harmonic transition-state theory on r2SCAN+rVV10//rev-vdW-DF2 run on Rh(PF3)3(ads) → Rh(PF3)2(ads) + PF3(ads) on Rh(111) (remark: the same calculation in rev-vdW-DF2 missed its lab check on barriers; the path may not begin at the reactant's pose; no saddle, as the path falls straight to the products; the slab's lower magnetic state isn't used) finished: log10 of the backward rate constant in s⁻¹ (300 °C, per site at unit coverages) = 10.6
harmonic transition-state theory on rev-vdW-DF2 run on the reaction SiFN(CH3)2* → N(CH3)2* + SiF* on Ni/Si-terminated NiSi(111) (remark: this method missed its lab check on barriers) finished: log10 of the backward rate constant in s⁻¹ (300 °C, per site at unit coverages) = 4.8
harmonic transition-state theory on rev-vdW-DF2 run on Langmuir–Hinshelwood step MoF6* + BH2* → MoF5* + BH2F* on Mo(110) (remark: this method missed its lab check on barriers; the path may rise further; only an estimate, as no saddle converged; further bonds break past the saddle) finished: log10 of the backward rate constant in s⁻¹ (300 °C, per site at unit coverages) = -1.2
harmonic transition-state theory on rev-vdW-DF2 run on RuH2(PF3)2(ads) → RuH2(PF3)(ads) + PF3(ads) on Ru(0001) (remark: this method missed its lab check on barriers; an earlier saddle may be higher) finished: log10 of the backward rate constant in s⁻¹ (300 °C, per site at unit coverages) = 8.1